Simulation summary

tetragonal LaAu2ZnGe (space group I-4m2) by r2SCAN meta-GGA -> NN Au–Ge separation 2.58 Å, NN Au–Zn separation 2.58 Å, NN La–Au separation 3.41 Å
CsLiRe2O8 (space group P-3m1) by r2SCAN meta-GGA -> NN Re–O separation 1.73 Å, NN Li–O separation 2.11 Å, NN Cs–O separation 3.19 Å
tetragonal Ba2Ir3AgSn4 (space group P-4m2) by r2SCAN meta-GGA -> NN Ir–Sn separation 2.66 Å, NN Ag–Sn separation 2.74 Å, NN Ba–Ir separation 3.56 Å
cubic ScFeGa3 (space group Pm-3m) by r2SCAN meta-GGA -> NN Fe–Ga separation 2.57 Å, NN Ga–Ga separation 2.65 Å, NN Sc–Ga separation 2.81 Å
monoclinic Na2Ag2ThTe4 (space group C2/m) by r²SCAN+rVV10 -> NN Ag–Te separation 2.82 Å, NN Th–Te separation 3.13 Å, NN Na–Te separation 3.18 Å
Rh4In3Ga (space group P4/mmm) by r2SCAN meta-GGA -> NN Rh–Ga separation 2.61 Å, NN Rh–In separation 2.76 Å
orthorhombic Ba14SrIr (space group Imm2) by r2SCAN meta-GGA -> NN Ba–Ir separation 3.06 Å, NN Ba–Ba separation 3.85 Å, NN Ba–Sr separation 4.21 Å
orthorhombic Ba5IrSb2 (space group Pnma) by r²SCAN+rVV10 -> NN Ba–Ir separation 2.97 Å, NN Ba–Sb separation 3.50 Å
cubic SrPd4Ag (space group F-43m) by r2SCAN meta-GGA -> NN Pd–Pd separation 2.68 Å, NN Pd–Ag separation 3.16 Å, NN Sr–Pd separation 3.16 Å
Y3SiSe2 (space group Immm) by r2SCAN meta-GGA -> NN Y–Si separation 2.83 Å, NN Y–Se separation 2.89 Å
cubic RbLi3Zn4F12 (space group Im-3) by r2SCAN meta-GGA -> NN Li–F separation 1.98 Å, NN Zn–F separation 2.04 Å, NN Rb–F separation 2.78 Å
ZrTiSbAs (space group P-6m2) by r2SCAN meta-GGA -> NN Ti–As separation 2.56 Å, NN Zr–As separation 2.68 Å, NN Ti–Sb separation 2.84 Å, NN Zr–Sb separation 2.95 Å